First-principles data

LAK on r2SCAN geometries gives a Ga atom (with a share of the trapped electrons; neighbours O at 1.91, 1.94 and 1.95 Å; nearest metal In at 2.72 Å; 3.99 Å from the defect) at an O vacancy holding one H (charge -1; as H on metal; the missing O was bonded to 2 In and 1 Ga; nearest metals Ga at 1.9 Å, In at 2.1 Å, In at 2.3 Å, In at 3.2 Å and Ga at 3.3 Å) in amorphous InGaO_x (In/Ga = 2/1) (remark: such values missed their lab check; a learned potential made the glass; metals trap two of the electrons, and in HSE06 such forms are almost never as stable as charge +1) a ⁷¹Ga NMR quadrupolar coupling parameter C_Q of -21.3 MHz and a quadrupole asymmetry parameter η of 0.75.
HSE06 on r2SCAN geometries predicts that a Ga atom (bonded to 4 O; 3.97 Å from the defect) at two interstitial H from a split H2 (charge 0; as one H on metal and a hydroxyl; the metals nearest to either H are Ga at 1.6 Å, Ga at 2.4 Å, Ga at 2.5 Å, Zn at 2.8 Å and Ga at 3.0 Å) in amorphous GaZnO_x (Ga/Zn = 5/1) (remark: such values missed their lab check; a learned potential made the glass) has a ⁷¹Ga NMR quadrupolar coupling parameter C_Q of 30.7 MHz.
HSE06 on r2SCAN geometries gives a Ga atom (bonded to 4 O; 3.34 Å from the defect) at an O vacancy (charge 0; the missing O was bonded to 3 Ga; nearest metals Ga at 1.4 Å, Ga at 1.8 Å, Ga at 2.2 Å, Ga at 2.8 Å and Ga at 3.0 Å) in amorphous Ga₂O₃ (remark: such values missed their lab check; a learned potential made the glass; the sign means little, as η is near 1) a ⁷¹Ga NMR quadrupolar coupling parameter C_Q of 18.1 MHz.
LAK on r2SCAN geometries gives a Ga atom (bonded to 4 O; 3.97 Å from the defect) (the higher in coupling of 2 such) at an O vacancy with one H 4.2 Å away (charge -1; as H on metal; the missing O was bonded to 4 Zn; the metals nearest to the vacant site are Zn at 1.5 Å, Zn at 1.7 Å, In at 2.1 Å, Zn at 2.7 Å and Zn at 3.3 Å) in amorphous In-Ga-Zn oxide (In:Ga:Zn = 1:1:4) (remark: such values missed their lab check; a learned potential made the glass; it may ionize in a larger cell; metals trap two of the electrons, and in HSE06 such forms are almost never as stable as charge +1) a ⁷¹Ga NMR quadrupolar coupling parameter C_Q of 15.2 MHz.
r2SCAN gives a Ga atom (bonded to 4 O; 3.10 Å from the defect) at interstitial H (charge +1; as a hydroxyl; nearest metals Ga at 2.3 Å, Ga at 2.4 Å, Zn at 2.5 Å, Zn at 2.6 Å and Ga at 3.1 Å) in a-In–Ga–Zn–O with cation ratio In:Ga:Zn = 1:4:1 (remark: such values missed their lab check; a learned potential made the glass) a ⁷¹Ga NMR quadrupolar coupling parameter C_Q of -18.5 MHz and a quadrupole asymmetry parameter η of 0.77.
r2SCAN predicts that a Ga atom (bonded to 4 O; 2.72 Å from the defect) at an O vacancy (charge +2; the missing O was bonded to 2 Ga; nearest metals Ga at 2.7 Å, Ga at 2.7 Å, Ga at 2.9 Å, Ga at 2.9 Å and Ga at 3.4 Å) in amorphous InGaO_x (In/Ga = 1/5) (remark: such values missed their lab check; a learned potential made the glass; includes a lasting rearrangement of the glass) has a ⁷¹Ga NMR quadrupolar coupling parameter C_Q of 27.1 MHz and a quadrupole asymmetry parameter η of 0.27.
LAK on r2SCAN geometries gives a Ga atom (bonded to 4 O; 3.74 Å from the defect) at interstitial H (charge -1; as a hydroxyl; nearest metals Ga at 2.4 Å, Zn at 2.7 Å, Ga at 2.8 Å, Ga at 3.0 Å and Ga at 3.0 Å) in amorphous GaZnO_x (Ga/Zn = 2/1) (remark: such values missed their lab check; a learned potential made the glass; metals trap two of the electrons) a ⁷¹Ga NMR quadrupolar coupling parameter C_Q of 17.7 MHz.
r2SCAN gives a Ga atom (bonded to 4 O; 3.84 Å from the defect) at interstitial H (charge +1; as a hydroxyl; nearest metals Ga at 2.3 Å, Ga at 2.4 Å, In at 2.5 Å, Ga at 3.0 Å and In at 3.0 Å) in amorphous InGaO_x (In/Ga = 1/2) (remark: such values missed their lab check; a learned potential made the glass) a ⁷¹Ga NMR quadrupolar coupling parameter C_Q of 14.3 MHz and a quadrupole asymmetry parameter η of 0.89.
HSE06 on r2SCAN geometries predicts that a Ga atom (bonded to 5 O; 3.13 Å from the defect) at an O vacancy holding one H (charge -1; as H on metal; the missing O was bonded to 3 In and 1 Ga; nearest metals In at 1.9 Å, In at 2.0 Å, Ga at 2.1 Å, In at 2.7 Å and Ga at 3.7 Å) in amorphous InGaO_x (In/Ga = 3/1) (remark: such values missed their lab check; a learned potential made the glass; it may ionize in a larger cell; metals trap two of the electrons, and in HSE06 such forms are almost never as stable as charge +1; the sign means little, as η is near 1) has a ⁷¹Ga NMR quadrupolar coupling parameter C_Q of 9.7 MHz.
HSE06 on r2SCAN geometries gives a Ga atom (with a share of the trapped electrons; neighbours O at 1.87, 1.89 and 1.90 Å; nearest metal Zn at 2.63 Å; 1.89 Å from the defect) at an O vacancy holding one H (charge -1; as H on metal; the missing O was bonded to 1 Ga and 3 Zn; nearest metals Zn at 1.6 Å, Zn at 1.8 Å, Ga at 1.9 Å, Zn at 2.0 Å and In at 3.4 Å) in amorphous InGaZnO4 (remark: such values missed their lab check; a learned potential made the glass; metals trap two of the electrons, and in HSE06 such forms are almost never as stable as charge +1) a ⁷¹Ga NMR quadrupolar coupling parameter C_Q of -12.0 MHz and a quadrupole asymmetry parameter η of 0.40.
HSE06 on r2SCAN geometries predicts that a Ga atom (with a share of the trapped electrons; neighbours O at 1.84, 1.97 and 2.02 Å; nearest metal Zn at 2.33 Å; 2.67 Å from the defect) at interstitial H (charge -1; as a hydroxyl; nearest metals Zn at 2.4 Å, Zn at 2.4 Å, Zn at 2.5 Å, Zn at 2.6 Å and Ga at 2.7 Å) in amorphous GaZnO_x (Ga/Zn = 1/1) (remark: such values missed their lab check; a learned potential made the glass; metals trap two of the electrons; includes a lasting rearrangement of the glass) has a ⁷¹Ga NMR quadrupolar coupling parameter C_Q of -33.7 MHz and a quadrupole asymmetry parameter η of 0.86.
LAK on r2SCAN geometries gives a Ga atom (bonded to 4 O; 3.14 Å from the defect) at an O vacancy holding two H (charge 0; as two H on metals; the missing O was bonded to 2 In and 1 Ga; nearest metals Ga at 2.0 Å, In at 2.0 Å, In at 2.2 Å, Ga at 3.2 Å and Ga at 3.4 Å) in a-In–Ga–Zn–O with cation ratio In:Ga:Zn = 3:2:1 (remark: such values missed their lab check; a learned potential made the glass) a ⁷¹Ga NMR quadrupolar coupling parameter C_Q of -21.3 MHz.